Simulation summary

At the GGA-PBEsol level, neutral Va_S (next to 3 Cd and 1 Zn) in trigonal CdZn5S2Se4 in P3m1 (36-atom cell, from the pure elements) shows a ΔEf of 2.48 eV.

At the r²SCAN level, neutral Sb_Al in tetragonal ordered In0.25Ga0.5Al0.25Sb in I-4 (32-atom cell, from the pure elements) shows a ΔEf of 2.01 eV.

According to r2SCAN+D3(BJ)-ATM, neutral Va_Mg in rhombohedral Mg3Rh3Ge in R-3m (28-atom cell, from the pure elements) (remark: doubtful: it includes the strain energy of another functional's geometry) has a ΔEf of 2.63 eV.

At the r2SCAN+SOC level, neutral Sn_Mg (site 1 of 2) in orthorhombic Mg2PbSnSe4 in Pmm2 (32-atom cell, from the pure elements) (remark: doubtful: it includes the strain energy of another functional's geometry) shows a ΔEf of 2.11 eV.

According to PET-OMat-S (machine-learned potential), neutral Al_Ga (site 1 of 3) in monoclinic ordered Sc0.25Ga0.375Al0.375N in Pm (32-atom cell, from the pure elements) has a ΔEf of -1.77 eV.

According to r²SCAN, neutral Zn_Ni in tetragonal ZnNi2Se4 in I4_1/amd (28-atom cell, from the pure elements) has a ΔEf of -0.27 eV.

According to GGA-PBEsol, neutral Au_Zn in orthorhombic Mg3Au2Zn2 in Cmmm (28-atom cell, from the pure elements) has a ΔEf of -0.79 eV.

According to BEEF-vdW, neutral Va_Pd in orthorhombic Ti4Nb3Pd in Pmmm (32-atom cell, from the pure elements) (remark: doubtful: it includes the strain energy of another functional's geometry) has a ΔEf of 3.01 eV.

According to HSE, neutral Va_Y in tetragonal YCoGe in P4/nmm (24-atom cell, from the pure elements) (remark: doubtful: it includes the strain energy of another functional's geometry) has a ΔEf of 3.78 eV.

At the GGA-PBEsol level, a neutral Sc-on-Cu antisite (site 3 of 3) in MgSc6Cu5 in Cmmm (36-atom cell, from the pure elements) shows a ΔEf of 1.64 eV.

According to r²SCAN, neutral Va_Pb (next to 6 Se) in rhombohedral ordered PbS0.25Se0.5Te0.25 in R3m (32-atom cell, from the pure elements) has a ΔEf of 2.49 eV.

According to PET-MAD-S 1.6 (machine-learned potential), a neutral Nb vacancy (site 1 of 3) in TaNb7 in I4/mmm (32-atom cell, Ta-rich) has a ΔEf of 2.80 eV.

According to BEEF-vdW, neutral Va_Zn in orthorhombic Fe2IrZn in Cmmm (32-atom cell, from the pure elements) (remark: doubtful: it includes the strain energy of another functional's geometry) has a ΔEf of 1.18 eV.

According to BLYP, neutral Co_i in trigonal PbCo2F6 in P-31m (27-atom cell, from the pure elements) (remark: doubtful: it includes the strain energy of another functional's geometry) has a ΔEf of 2.51 eV.

At the r²SCAN level, neutral Ga_In in hexagonal Au2InGa2 in P6_3/mmc (30-atom cell, from the pure elements) shows a ΔEf of 0.26 eV.

At the r²SCAN level, neutral Ga_Al in monoclinic ordered Ga0.5Al0.5P in P2_1/m (32-atom cell, from the pure elements) shows a ΔEf of 0.14 eV.